Simulation summary

Compound & Space group & System & Method & Remark & Result \\
\hline
GaN & - & Sb_Ga center, charge state +2, free-carrier scattering neglected, directionally averaged & PBEsol (partly with r2SCAN force constants) + T-matrix and Boltzmann transport & the same calculation in r2SCAN missed its lab check on dopants that give free carriers; the defect's scattering is probably a little low & phonon thermal conductivity at room temperature and a defect density of 1 × 10¹⁷ cm⁻³ 224 W/(m K); kL (300 K, defect conc. 1e18 cm⁻³) 223 W/(m K); kL (300 K, defect conc. 1e19 cm⁻³) 208 W/(m K); κ_latt(300 K) at a defect concentration of 1×10²⁰ cm⁻³ 142 W/(m K); lattice thermal conductivity (LTC) with 1 × 10^21 defects/cm^3 at room temperature 59.6 W/(m K) \\
gas-phase dissociative ionization e⁻ + GaH3(NHMe2) → GaH2(NHMe2)⁺ + H + 2 e⁻ & - & - & ωB97M-V//ωB97X-D3(BJ) & not checked against measurements & Eth (thermochemical, 0 K) 8.90 eV \\
surface reaction cyclo[C(CHC)CCCHCHCH](ads) → cyclo[C(CC)CCCHCHCH](ads) + H(ads) on Mo(321) & - & - & r2SCAN+rVV10//rev-vdW-DF2 & the same calculation in rev-vdW-DF2 missed its lab check & ETS − EIS, with the adsorbed reactant as initial state 1.06 eV \\
a free-standing (210) film of 16 cation layers cut from rock salt (Fm-3m) MgO & - & 2×1 cell, with 2 HF taken up on each face per 39 Å² cell & r2SCAN+rVV10 & not checked against measurements & cation interlayer distance d_1,2, counted from the surface and averaged over the two sides of the slab 0.720 angstrom; cation interlayer distance d_2,3, counted from the surface and averaged over the two sides of the slab 1.066 angstrom; cation interlayer distance d_3,4, counted from the surface and averaged over the two sides of the slab 0.924 angstrom; cation interlayer distance d_4,5, counted from the surface and averaged over the two sides of the slab 0.926 angstrom; cation interlayer distance d_5,6, counted from the surface and averaged over the two sides of the slab 0.936 angstrom; cation interlayer distance d_6,7, counted from the surface and averaged over the two sides of the slab 0.945 angstrom \\
a-InGaZnO (In:Ga:Zn = 5:1:3) & - & H atom (neighbours Zn at 1.71 Å (which has 3 O), In at 1.90 Å (5 O); nearest O at 2.58 and 2.63 Å) at interstitial H (charge -1; as H on metal; nearest metals Zn at 1.7 Å, In at 1.9 Å, In at 2.9 Å, Zn at 3.1 Å and In at 3.5 Å) & HSE06 on r2SCAN geometries & such values missed their lab check, which had only other elements; a learned potential made the glass; usually not the lowest form at this charge; includes a lasting rearrangement of the glass & ²H quadrupolar coupling constant (C_Q) 0.055 MHz; asymmetry parameter η of the electric field gradient tensor 0.43 \\
NiSi & Pnma, No. 62 & Ir_Si center & DFT-PBEsol & not checked against measurements & formation energy relative to the most stable Ir site in the extreme Ni-rich limit, where a native defect has zero formation energy 1.21 eV; formation energy relative to the most stable Ir site in the extreme Si-rich limit, where a native defect has zero formation energy 5.34 eV; formation energy relative to the most stable Ir site, at the midpoint of the chemical potential range 3.28 eV \\
[In(H2O)6]³⁺(aq) + H2PO4⁻(aq) ⇌ [In(H2PO4)(H2O)5]²⁺(aq) + H2O & - & ligand, in any protonation state: phosphate & PBE0-D3(BJ)/SMD//B3LYP-D4 with no outer waters & the same calculation in ωB97M-V/SMD missed its lab check; the method's mean absolute error on like measurements is 8.8 log units & log₁₀ K_bind (25 °C) 10.0 \\
CH3NHCH* → CH3NHC* + H* on Ru(10-11) & - & - & optB88-vdW//rev-vdW-DF2 & the same calculation in rev-vdW-DF2 missed its lab check & ETS − EIS, with the adsorbed reactant as initial state 0.43 eV \\
an O vacancy with added N near the interface of amorphous Al2O3 on amorphous InGaZnO4 & - & 0.6 Å into the amorphous Al2O3 from interface 1 & DFT-HSE06 & one site in one model & M_tot (spin) for charge state +3 0.00 μB; shortest bond length of the N atom, to O, charge state +3 1.207 angstrom; IAO charge of the N atom, charge state +3 -0.05 e \\
bare W(110) & - & reaction HfCp(NMe2)3 → Hf(C5H5)(NMe2)2* + NMe2* (HfCp(NMe2)3 = (cyclopentadienyl)tris(dimethylamido)hafnium) at a full inhibitor layer of 3-hexyne (bound by hexyne → C6H9* + ½ H2; 3.4 per nm²), 1.48 nm² cell, gas at 10 Pa & transition-state theory on rev-vdW-DF2//r2SCAN+rVV10 & not checked against measurements; from a constrained structure, not a true saddle; the inhibitors move aside, over an unknown barrier; with estimated vibrations & log10 of the first-order rate constant for reaction of the adsorbed species, in s⁻¹, at 250 °C -37.8 \\
an isolated pair of neutral N and Tl atoms & - & lowest electronic state found, classical scattering by the repulsive part of the potential, N striking Tl at rest, by laboratory energy & scalar-relativistic r2SCAN & not checked against measurements & elastic stopping cross section at 107 eV 39.2 eV Å²; elastic stopping cross section at 321 eV 70.7 eV Å²; elastic stopping cross section at 1069 eV 121 eV Å²; elastic stopping cross section at 3206 eV 172 eV Å² \\
Ir & Fm-3m, No. 225 & interstitial O (O_i) diffusion & r2SCAN+rVV10 on rescaled r2SCAN geometries & the same calculation in r2SCAN missed its lab check on diffusivities & migration barrier for 3D diffusion without ZPE correction 2.55 eV; migration energy Em for three-dimensional diffusion including r2SCAN ZPE 2.50 eV \\
β-Ga2O3 & C2/m, No. 12 & C_O center, on O bonded to 3 Ga at 1.87 Å on average, magnetization 1 μB per cell at charge +5 and 0 μB per cell at charge +4 & DD-r2SCAN & it has rearranged away from the named sites; the same atoms are lower as another defect; an unsure charge correction; such values missed their lab check & ΔE_rel at q = +5, initial geometry q = +4 1.52 eV; ΔE_rel at q = +4, initial geometry q = +5 2.36 eV \\
Si-doped polar orthorhombic ZrO2 (Pca2₁) with Si on 6.25% of cation sites & - & epitaxially strained to the (001) plane of the polar phase at -2% biaxial strain, in its own lowest-energy orientation, single Zr30Si2O64 SQS & r2SCAN+rVV10 & - & average Bader charge of Si 3.29 e; average Bader charge of Zr 2.69 e; average Bader charge of O -1.36 e \\
amorphous InGaZnO4 & - & In atom (with a share of the trapped electrons; neighbours O at 2.20, 2.26, 2.30 and 2.33 Å; nearest metal Zn at 2.67 Å; 1.78 Å from the defect) at an O vacancy holding one H (charge -1; as H on metal; the missing O was bonded to 1 In, 1 Ga and 1 Zn; nearest metals In at 1.8 Å, Zn at 1.9 Å, Ga at 2.1 Å, In at 2.7 Å and In at 3.5 Å) & LAK on r2SCAN geometries & such values missed their lab check, which had only other elements; a learned potential made the glass; it may ionize in a larger cell; metals trap two of the electrons, and in HSE06 such forms are almost never as stable as charge +1 & QCC C_Q for In-115 -303 MHz; asymmetry parameter η of the electric field gradient tensor 0.29 \\
polar Pca2₁ phase of Hf0.5Zr0.5O2 with 3.12 cat.% Ba and compensating vacancies on 1.56% of O sites & - & Zr16Hf15BaO63 SQS (one configuration), (111) film, in-plane strain +3% biaxial, single domain, long axis labelled 1, polarization axis labelled 3 with its sense taken from the fluorite parent & r2SCAN+rVV10 & not checked against measurements; functionals disagree widely & piezoelectric charge constant d33,f of a clamped film, perpendicular to the film plane -0.93 pm/V \\